Simulation summary

MnV2 [I4/mmm, tetragonal] by PBEsol -> electronic DOS in a window of about ±0.2 eV centered on the Fermi energy 0.472 states/eV per atom, avg. Fermi velocity vF 5.283 10⁵ m/s, VRH shear modulus G 108.5 GPa, Young's modulus E in the Hill approximation 283.1 GPa, single-crystal elastic constant C11 445.4 GPa, single-crystal elastic constant C12 142.6 GPa
Pb2Cu2ScCa [P-3m1, trigonal] by vdW-DF3-opt2 -> electronic DOS in a window of about ±0.2 eV centered on the Fermi energy 0.469 states/eV per atom
TiAgCu4 [F-43m] by PBEsol -> electronic DOS in a window of about ±0.2 eV centered on the Fermi energy 0.693 states/eV per atom
CrV3 [Immm, orthorhombic] by r2SCAN -> electronic DOS in a window of about ±0.2 eV centered on the Fermi energy 1.177 states/eV per atom, avg. Fermi velocity vF 3.368 10⁵ m/s
VGeAs [I4mm] by r2SCAN -> electronic DOS in a window of about ±0.2 eV centered on the Fermi energy 0.510 states/eV per atom, avg. Fermi velocity vF 3.314 10⁵ m/s
Ga4BP4Sb [R3m, rhombohedral], at a pressure of 3 GPa by LAK -> electronic DOS in a window of about ±0.2 eV centered on the Fermi energy 0.091 states/eV per atom
TaMo2Ga [P4/mmm] by MS-PBEl -> electronic DOS in a window of about ±0.2 eV centered on the Fermi energy 0.724 states/eV per atom, avg. Fermi velocity vF 3.569 10⁵ m/s
PdIrTi6 [I4/mmm, tetragonal] by WC -> electronic DOS in a window of about ±0.2 eV centered on the Fermi energy 1.177 states/eV per atom